Simulation summary

[DFT-HSE06] N4 Ti4 Zr1 (I4/m, #87), -1.5% biaxial strain in the (001) plane: volume = 10.7 Å³/atom
[DFT-PBEsol] ordered Hf0.5Ti0.5Ru (Fm-3m, #225), +1.2% biaxial strain in the (001) plane (remark: without LO-TO splitting): top optical phonon = 238 cm-1
[DFT-r2SCAN] K1 Lu1 O2 (P63/mmc, #194), +4.5% shear strain between [1-100] and [11-20]: lowest optical phonon at the zone centre (negative if imaginary) = 41.47 cm⁻¹
[DFT-HSE06] Nb2 Pd1 Si2 (Immm, #71), -1.5% uniaxial strain along [100]: calculated band gap = 0.00 eV
[DFT-r2SCAN] Sc2 Si1 (P-62m, #189) (remark: doubtful): phonon-limited resistivity at 300 K = 119.6 μΩ cm
[HSE03] ZrTa2Ti3 (P4/mmm): volume = 18.6 Å³/atom
[DFT-PBEsol] Mg2 O3 Zn1 (I4/mmm, #139), +2.4% uniaxial strain along [110], other dimensions held: calculated smallest direct gap = 3.109 eV
[DFT-PBEsol] ordered Cd0.2Zn0.8S0.8Se0.2 (I-4m2, #119): elastic Debye temperature = 302.4 K